Computed values

Task: estimate the r²SCAN result for D019 WCo$_3$ (remark: metallic, and in good metals electrons carry most of the heat).
Answer: bulk over shear modulus 1.91, longitudinal sound speed 5.76 km/s, transverse sound speed 3.20 km/s, mean sound speed 3.56 km/s, Debye temperature 469 K and minimum lattice thermal conductivity 1.3 W/(m K)

Q: What does r²SCAN give for Ca2PdPtZn (Imm2)?
A: The interband ε2 (3 eV) is 8.2 and the interband ε2 (5 eV) is 5.1.

Task: estimate the r²SCAN result for CaPtIrO$_6$ (P$\bar{3}$1c).
Answer: hole mass (in the ab plane) 2.5 m_e and hole mass (along c) 8.8 m_e

Task: estimate the r²SCAN+U shifted to the HSE06 gap result for Na2NiV2O4F6·2H2O (P21/c).
Answer: refractive index at 589 nm (perpendicular to the ab plane) 1.63, refractive index at 589 nm (along a) 1.79 and refractive index at 589 nm (along b) 1.97

Q: What does r²SCAN give for InGa$_6$Sn (Amm2)?
A: The nearest neighbours (Ga–Ga) is 2.63 Å, the nearest neighbours (Ga–Sn) is 2.72 Å and the nearest neighbours (In–Ga) is 2.81 Å.

Task: estimate the r²SCAN shifted to the HSE06 gap result for CsIn(CO$_3$)$_2$ (R$\bar{3}$).
Answer: refractive index at 589 nm (across c) 1.69 and refractive index at 589 nm (along c) 1.53

Task: estimate the r²SCAN result for NbVS2 (Pnma) (remark: With all its spins parallel, the crystal lies 65 meV per spin above this order in r2SCAN, which is far less than in the model. So its spins don't follow the model, and none of these values can be relied on).
Answer: mean spins with what they induce (V) 1.03 μB

Task: estimate the r²SCAN+rVV10 result for EuYAuTe3 (Cmcm).
Answer: other spins edge below the valence band top 0.49 eV and other spins edge above the conduction band bottom 0.14 eV